First-principles data

rev-vdW-DF2 gives the CH<sub>2</sub>CCCCH* fragmentation step giving CH<sub>2</sub>CCC* + CH* on a CoSi<sub>2</sub>(110) slab with an Co/Si mixed termination (remark: the surface itself rearranges) a C-C distance in the transition state (breaking bond) of 2.39 Å, a magnitude of the transition state's imaginary frequency (rigid slab) of 193 cm-1, a net Bader charge on the adsorbate in the transition state of -3.25 e and a zero-point correction to the forward barrier of -0.09 eV.
PBEsol on rescaled r²SCAN geometries predicts that an extra B atom in amorphous Ru50Ta50 (mean over cells, without zero-point energy) (remark: not checked against measurements; a learned potential made the glass) has a solution energy at the most stable site (per atom, from α-rhombohedral B) of -1.36 eV.
r²SCAN molecular dynamics predicts that the recoil ejection of SiO from the surface of originally bare β-Si<sub>3</sub>N<sub>4</sub>(10-10) where 2 N were replaced by 3 O at 3.0 per nm² (kick along the outward normal to the group SiO as a whole with ligands that it shared with its neighbours, which has 2 Si-N, 1 Si-O and 1 O-Si bonds to the surface and whose Si lies 0.88 Å below the highest atom, 1.32 nm² cell at 0 K, one trajectory after a recoil of 13.9 eV, the departing fragment being the kicked atoms with any ligands that hung on them, less any that have broken away) has a force pulling the departing fragment back (at 118.66 fs) of -5.27 eV/Å.
optB88-vdW//rev-vdW-DF2 gives decomposition of adsorbed CF<sub>3</sub>C(O)CCO to adsorbed CC(CF<sub>3</sub>)O and adsorbed CO on the Rh(100) surface (remark: not checked against measurements) a reaction energy (each species adsorbed separately) of -0.69 eV.